Calculations on CuZn$_{2}$GaTe$_{4}$ (space group I$\bar{4}$2m) with r2SCAN+rVV10 yield a γ_(001) for the most stable termination of 0.509 J/m^2.
Calculations on LuAG (Lu$_{3}$Al$_{5}$O$_{12}$) with r2SCAN yield a γ_(001) for the most stable termination of 1.644 J/m^2.
Calculations on Tb$_{2}$Ni$_{2}$Zn (space group Immm) (face: (0 0 1)) with r2SCAN yield a γ_(001) for the most stable termination of 1.11 J/m^2.
With r2SCAN, we obtain for Ta$_{2}$NbC$_{2}$ (space group R$\bar{3}$m) (face: (0 0 1)) a γ_(001) for the most stable termination of 2.75 J/m^2.
Calculations on Sc$_{2}$O (space group P$\bar{3}$m1) (face: (0 0 1)) with r2SCAN yield a γ_(001) for the most stable termination of 1.35 J/m^2 and a work function Φ of the (001) surface (lowest-energy termination) of 3.61 eV.
With r2SCAN+rVV10, we obtain for BaRhAs (space group P6$_{3}$/mmc) (face: (0 0 1)) a γ_(001) for the most stable termination of 0.72 J/m^2 and a work function Φ of the (001) surface (lowest-energy termination) of 2.97 eV.
Calculations on LaCuGa3 (space group P4/nmm) (face: (0 0 1)) with r2SCAN yield a γ_(001) for the most stable termination of 1.07 J/m^2 and a work function Φ of the (001) surface (lowest-energy termination) of 2.80 eV.
Calculations on Ruddlesden-Popper Ba2ZrO4 (space group I4/mmm) with r2SCAN+rVV10 yield a γ_(001) for the most stable termination of 0.742 J/m^2.
With r2SCAN, we obtain for Zr$_{4}$SiC$_{3}$ (space group P6$_{3}$/mmc) (face: (0 0 1)) a γ_(001) for the most stable termination of 2.39 J/m^2.
Calculations on SrFeIrO$_{6}$ (space group P312) (face: (0 0 1)) with r2SCAN yield a γ_(001) for the most stable termination of 0.75 J/m^2.
Calculations on Pt6CdZn3 (space group P21/m) (face: (0 0 1)) with r2SCAN yield a γ_(001) for the most stable termination of 1.37 J/m^2 and a work function Φ of the (001) surface (lowest-energy termination) of 3.85 eV.
With r2SCAN+rVV10, we obtain for LiSnTe$_{2}$ (space group C2/c) (face: (0 0 1)) a γ_(001) for the most stable termination of 0.36 J/m^2 and a work function Φ of the (001) surface (lowest-energy termination) of 4.92 eV.
With r2SCAN, we obtain for La6Ge3N2 (space group I4/mmm) a γ_(001) for the most stable termination of 0.539 J/m^2 and a work function Φ of the (001) surface (lowest-energy termination) of 2.51 eV.
Calculations on GaHf$_{3}$N$_{2}$ (space group P6$_{3}$/mmc) (face: (0 0 1)) with r2SCAN yield a γ_(001) for the most stable termination of 1.86 J/m^2 and a work function Φ of the (001) surface (lowest-energy termination) of 4.19 eV.
Calculations on In$_{2}$(CN$_{2}$)$_{3}$ (space group R$\bar{3}$c) (face: (0 0 1)) with r2SCAN yield a γ_(001) for the most stable termination of 1.02 J/m^2.
With r2SCAN, we obtain for stannite copper zinc germanium sulfide a γ_(001) for the most stable termination of 0.491 J/m^2.